Computed values

*CH₃CHC → *CH₂CHC + *H over Rh(100); harmonic transition-state theory on rev-vdW-DF2 (remark: this method missed its lab check on barriers); log10 of the forward rate constant in s⁻¹ (200 °C): 8.1; log10 of the forward rate constant in s⁻¹ (300 °C): 8.9; log10 of the forward rate constant in s⁻¹ (400 °C): 9.5; log10 of the backward rate constant in s⁻¹ (300 °C, per site at unit coverages): 7.6
amorphous ternary oxide containing gallium and zinc in a mole ratio of 2 to 1, Zn atom (neighbours O at 1.89, 1.96, 1.98 and 2.05 Å; nearest metal Ga at 2.98 Å; 2.34 Å from the defect) at interstitial H (charge +1; as a hydroxyl; nearest metals Zn at 2.3 Å, Ga at 2.4 Å, Zn at 2.5 Å, Ga at 2.7 Å and Ga at 3.2 Å); LAK on r²SCAN geometries (remark: such values missed their lab check; a learned potential made the glass; includes a lasting rearrangement of the glass; the sign means little, as η is near 1); quadrupole coupling C_Q of ⁶⁷Zn: 23.9 MHz; field-gradient asymmetry η: 0.96
reaction Ru(acac)2(CO)2* → Ru(acac)(CO)2* + acac* on Al-terminated RuAl(100), acac: acetylacetonate; rev-vdW-DF2 (remark: this method puts whole depositions too far uphill); reaction energy (each species adsorbed separately): -1.61 eV
CdTe (F-43m) with N on 1.56% of the Te sites (2.3×10²⁰ cm⁻³), periodic array of neutral dopants, at the undoped r2SCAN+rVV10 lattice; DFT-r2SCAN (remark: not checked against measurements); change from spin-orbit coupling in the Fermi level's depth in the band (undoped host with as many holes in rigid bands): 0.075 eV
hydrated F⁻ and NH₄⁺ cleaving the Ge-Ge bond of GeH(GeH₃)₂-GeH₃, a cluster model of Ge, direct mechanism with no adduct intermediate, 3 additional explicit waters, preformed etchant complex at 1 mol/L; LC-ωPBE-D3(BJ)/SMD//B3LYP-D4 (remark: this method missed its lab check; no saddle was found, so a constrained structure stands in for it; in ωB97M-V/SMD it lies below a neighboring minimum, so is no barrier from that side); Gibbs energy of the first transition state relative to the separated reactants (Ge-F forms and Ge-Ge breaks, 25 °C): 162.2 kJ/mol
a free-standing (101) film of 5 cation layers cut from tetragonal (P42/nmc) HfO2, indexed on a 3.6 × 3.6 × 5.2 Å cell, with 3 HCl taken up on each face per 45 Å² cell; r²SCAN+rVV10 (remark: not checked against measurements; the bare film is only metastable; it may have no barrier to the lower form; only metastable); energy change from the bare film (per HCl taken up, negative if favorable): -1.403 eV
single interstitial B atom in a-Ta₄₀W₃₅Si₂₅, largest-void insertion with ionic relaxation, mean of the per-site values; RPBE on r²SCAN geometries (remark: the same calculation in r2SCAN missed its lab check; a learned potential made the glass; the glass settled further at some sites; single hops understate the barrier to diffusion); barrier of the easiest single hop: 0.86 eV; solution energy at the easiest hop's saddle (against bulk B): 0.38 eV
the reaction WO2(C2H5)Cl* + H* → WO2Cl* + C2H6* on W(110); harmonic transition-state theory on RPBE//rev-vdW-DF2; log10 of the forward rate constant in s⁻¹ (200 °C, per site at unit coverages): -5.6; log10 of the forward rate constant in s⁻¹ (300 °C, per site at unit coverages): -2.3; log10 of the forward rate constant in s⁻¹ (400 °C, per site at unit coverages): 0.1; log10 of the backward rate constant in s⁻¹ (300 °C, per site at unit coverages): -1.7
the gas-phase ion-pair formation e⁻ + As(NEt2)2(OH) → As(NEt2)2⁺ + OH⁻ + e⁻; PBE0-D3(BJ)//ωB97X-D3(BJ) (remark: not checked against measurements); thermochemical threshold energy at 0 K: 7.55 eV
Pt(111)/w-AlN(0001)/Pt(111) capacitor in short circuit, 8 cation planes thick, fcc Pt strained to fit the film, abrupt single-domain model, with 1/3 N removed and 1/3 O added for each outermost cation at its top interface, polarized toward the top interface, planes counted from the interface that the polarization points away from; r²SCAN+rVV10 (remark: not checked against measurements; an electrode reconstructed); mean cation Bader charge in cation plane 1: 2.40 e; mean cation Bader charge in cation plane 2: 2.40 e; mean cation Bader charge in cation plane 3: 2.40 e; mean cation Bader charge in cation plane 4: 2.40 e; mean cation Bader charge in cation plane 5: 2.40 e; mean cation Bader charge in cation plane 6: 2.40 e
gas-phase ligand exchange Al(CH3)2Cl + Si(CH3)3(N(CH3)2) → Al(N(CH3)2)(CH3)Cl + Si(CH3)4; PBE0-D3(BJ)//ωB97X-D3(BJ) (remark: not checked against measurements); activation enthalpy at 298 K (from separated reactants, singlet path): 48.1 kJ/mol
ligand redistribution RhH₂Cl(g) + BH₃(g) → RhH₃(g) + BH₂Cl(g); ωB97M-V on a saddle from the learned potential OrbMol-v2 (remark: not checked against measurements; DFT didn't confirm this saddle); transition-state electronic energy relative to the separated reactants (singlet path): -106.2 kJ/mol
Ir(111) (clean), band of the rock of CH3 bonded to N (mixed with the antisymmetric deformation of CH3 bonded to N; the highest in wavenumber of 3 such; 4 modes per cell) at the reacting site after the step Ti(NMe2)4 → Ti(NMe2)3* + NMe2*, lateral cell size 1.0 nm²; r²SCAN+rVV10 (remark: the product may have lower forms); share of the named motion in the band: 71 %
VSi2 (space group P6222), Br trapped at a vacancy of V, Br next to 4 V and 8 Si, one Si atom moved from its own site to a site of V, including the vacancy's formation, Br taken from Br2 gas, removed V referred to the pure element; r²SCAN+rVV10 on rescaled r²SCAN geometries (remark: not checked against measurements); solution energy (without zero-point energy): 7.19 eV; solution energy (with zero-point energy from r2SCAN): 7.21 eV
reactant-side complex (gas-phase addition, RuOF₄ + N₂H₄ → Ru(NH₂NH)(OH)F₄), total electron spin 0; ωB97X-D3(BJ); entropy at 298 K and 1 bar relative to the separated reactants: -158.8 J/(mol K); total Hirshfeld charge on the first reactant's atoms: -0.34 e
α-alumina (space group R3̄c), Si substituting for Al, total magnetic moment 1 μB for q = -2 and 0 μB for q = -3; DFT-r2SCAN (remark: one charge would lose its carrier to a band; such energies were too low in their lab check); vertical photoionization energy (electron release from charge -3): 2.56 eV; vertical emission energy if radiative (hole capture at charge -3): 4.59 eV
amorphous InGaZnO4 with 6.9 OH per nm², reaction O-H* + GaEt3 → O-GaEt2* + C2H6 (first ligand exchange), 1.16 nm² cell; r²SCAN+rVV10 (remark: one patch of a glass that a learned potential made; charges from the smooth valence density); Bader charge of the reacting H atom at the transition state: 0.42 e; Bader charge of the reacting Ga atom at the transition state: 1.38 e; Bader charge of the reacting C atom at the transition state: -0.35 e
SiC (silicon carbide) (space group P6₃mc), nickel interstitial at the 90-degree Si-core basal-plane Shockley partial, 4H polytype, Burgers vector 1/3⟨1-100⟩, line along ⟨11-20⟩, glide plane (0001), core structure: glide set, with the single-period reconstruction, one defect per 12.3 Å of line; DFT-r2SCAN (remark: this method missed its lab check in Si; the clean core has a lower form, which was corrected for); binding energy to the dislocation (positive if they attract, charge 0): 1.73 eV; binding energy to the dislocation (positive if they attract, charge +1): 2.38 eV
Cd-substituted 3C-SiC (F-43m) at a doping level of 1.5×10²¹ atoms/cm³ (3.12% of C lattice positions), periodically repeated neutral dopants, lattice constants fixed at the undoped r2SCAN values, no SOC; HSE06 on r²SCAN geometries (remark: not checked against measurements); mean energy of the minority-spin Cd p level in the conduction band (above the valence band edge): 3.10 eV; bottom of the minority-spin Cd p level in the conduction band (above the valence band edge): 3.10 eV; top of the minority-spin Cd p level in the conduction band (above the valence band edge): 3.10 eV; filling of the minority-spin Cd p level in the conduction band: 0.0 %; share on Cd of the minority-spin Cd p level in the conduction band: 27 %
quartz-type germanium dioxide, Ga interstitial, ground-state configuration along the migration path; DFT-r2SCAN (remark: a rival form or path lies close; not checked against measurements); relaxation volume (charge +3, Fermi level at the valence band top): 0.2 Å³; relaxation volume (charge +3, Fermi level at the conduction band bottom): 20.2 Å³
amorphous In-Ga oxide (In:Ga = 2:1), In atom (bonded to 6 O; 3.74 Å from the defect) at an O vacancy holding two H (charge 0; as two H on metals; the missing O was bonded to 2 In and 1 Ga; nearest metals Ga at 1.9 Å, In at 2.0 Å, In at 2.1 Å, In at 3.4 Å and In at 3.8 Å); DFT-r2SCAN (remark: not checked against measurements; a learned potential made the glass; the structure isn't a minimum in HSE06; includes a lasting rearrangement of the glass; with the core hole its sign may differ); initial-state In 1s binding-energy shift (relative to its element's mean in the defect-free film): 0.21 eV; initial-state In 1s binding-energy shift (relative to the same atom without the defect): -0.33 eV
amorphous InGa₃Zn₂O₈ capped with amorphous HfO₂, Hf atom (bonded to 5 O at 2.01 to 2.28 Å and 1 Hf at 3.26 Å; 2.1 Å from the defect's centre; 2.5 Å into the amorphous HfO2 from the interface) at an O vacancy (charge 0; 1.1 Å into the amorphous HfO2 from the interface) in a stack; r²SCAN ΔSCF on HSE06 geometries (remark: atoms' shifts narrowly missed their lab check; one small model of the interface; the frozen core made Hf's shifts 21% too large in test molecules); core-level Hf 4f binding-energy shift (relative to the same atom without the defect): -0.83 eV
amorphous In-Ga-Zn oxide (In:Ga:Zn = 2:2:1), O atom (of a hydroxyl; neighbours In at 2.32 Å (which has 6 O), In at 2.34 Å (5 O), In at 2.35 Å (6 O); H at 0.989 Å; 0.99 Å from the defect) at interstitial H (charge +1; as a hydroxyl; nearest metals In at 2.7 Å, Zn at 2.9 Å, In at 3.0 Å, Zn at 3.0 Å and In at 3.0 Å), 1 eV broadening, energy scale calibrated to ZnO's measured peak; LAK with a full core hole on r²SCAN geometries (remark: not checked against measurements; a learned potential made the glass; includes a lasting rearrangement of the glass); peak cross-section of the O K-edge absorption (1st of 3 peaks): 0.69 Mb; peak cross-section of the O K-edge absorption (2nd of 3 peaks): 1.40 Mb; peak cross-section of the O K-edge absorption (3rd of 3 peaks): 0.52 Mb
clean (110) surface of IrO₂, etch step CCl4(g) → CCl3 (on 1 Ir) + Cl (on 1 Ir), where the CCl3 is held only through its Cl, with no bond from its C to the surface (CCl4 breaking its C-Cl bond), lateral cell area of 1.20 nm²; r²SCAN+rVV10 (remark: a far lower form of the product probably exists); zero-point correction to the reaction energy (from the separated reactants to the product): 0.02 eV
shorted metal-ferroelectric-metal structure of Pca2_1 ZrO₂(001) with W(110) as top and bottom electrodes, 8 cation planes thick, bcc W strained to fit the film, abrupt single-domain model, polarization counted from cubic fluorite, with 1/2 H added for each outermost cation at its top interface, at the bottom electrode; PBEsol with a finer k-mesh on r²SCAN+rVV10 geometries (remark: the same calculation in r2SCAN+rVV10 missed its lab check; includes any change in the interface's bonding); change in the electron barrier on polarization switching (pointing away from the electrode minus toward it): -0.34 eV
beta-gallium oxide (space group C2/m), defect pair of Ti substituting for Ga and Li substituting for Ga, global-minimum configuration found for each charge state; DFT-HSE06 (remark: the supercell may bias an open shell's anisotropy; not checked against measurements); lowest principal value of the elastic dipole (positive if it expands the crystal) (charge 0): 0.9 eV; middle principal value of the elastic dipole (positive if it expands the crystal) (charge 0): 2.2 eV; highest principal value of the elastic dipole (positive if it expands the crystal) (charge 0): 5.4 eV
Cl/Pd(111) with 5.1 Cl atoms nm⁻² adsorbed on the originally clean surface, removal of one surface atom as Pd(g), lateral cell area of 0.79 nm²; rev-vdW-DF2//r²SCAN+rVV10 (remark: not checked against measurements; an upper bound; its electronic state is in doubt; r2SCAN+rVV10's magnetism here may be an artefact); removal energy (at the easiest site found, with any ligands taken from the surface): 4.58 eV
aqueous conversion of [Pt(C2H7NO)2]²⁺ (square planar, singlet, ligand bound by 2 alcohol OH and 2 amine N, protonated at coordinated alcohol O ×2) to [Pt(C2H7NO)2(H2O)]²⁺ (square planar, singlet, ligand bound by 1 alcohol OH and 2 amine N, protonated at alcohol O and coordinated alcohol O), balanced by liquid water; ligand, in any protonation state: ethanolamine; ωB97M-V/SMD//B3LYP-D4 with 12 explicit outer waters and a learned potential's vibrations (remark: not checked against measurements; unsure by about 10 kJ/mol); standard Gibbs energy change at 25 °C: 7.0 kJ/mol
aqueous cleavage of the Si-N bond of SiCl(OH)2-NHSiH3 (a cluster model of nitride with leftover Cl) by two HF, 3 additional explicit water molecules, 1 M preassociated etchant, associative pathway; LC-ωPBE-D3(BJ)/SMD//B3LYP-D4 (remark: this method missed its lab check; the change with temperature is unreliable; ωB97M-V's Si-N barriers are far below those from measured etch rates); log10 of the Eyring rate per bond in s⁻¹ (80 °C, 1 mol/L of preassociated etchant): 3.2
reaction Ni(dmap)2* → Ni(dmap)* + dmap* on Al/Ni-terminated NiAl(110) precovered with 11.0 H per nm², 1.64 nm² cell, dmap: 1-dimethylamino-2-propoxide; harmonic transition-state theory on optB88-vdW//rev-vdW-DF2 (remark: the same calculation in rev-vdW-DF2 missed its lab check on clean surfaces' barriers; the barrier may be far too high, as the path may not begin at the reactant's lowest pose; the saddle has no imaginary mode on a rigid slab; the surface itself rearranges; a lower path may have been missed; any barrier to entering the layer is left out; DFT didn't follow the whole path; may be too fast, as any rise to the separated fragments isn't counted); log10 of the reaction probability per collision from the gas (300 °C, if the layer doesn't block it): 0.0
GeAsSe (space group Pnna), K interstitial, using elemental reference phases for the atomic chemical potentials; rev-vdW-DF2 with HSE06 band edges (remark: a lower state may be missing; not converged with the cell's size; not checked against measurements); formation energy with Fermi level in mid gap: -0.97 eV; most stable charge with Fermi level in mid gap: 1 e
reaction Mo((CH3)3CN)2Cl2(g) + chd(g) → Mo(s) + C6H6(g) + 2 CH3C(CH2)CH3(g) + H2(g) + N2(g) + 2 HCl(g), chd: 1,3-cyclohexadiene; r²SCAN+rVV10//rev-vdW-DF2 (remark: this method missed its lab check, putting depositions too far uphill); electronic reaction energy: 3.04 eV; reaction free energy with each gas at 1 bar (200 °C): -0.96 eV; reaction free energy with each gas at 1 bar (300 °C): -1.66 eV; reaction free energy with each gas at 1 bar (400 °C): -2.37 eV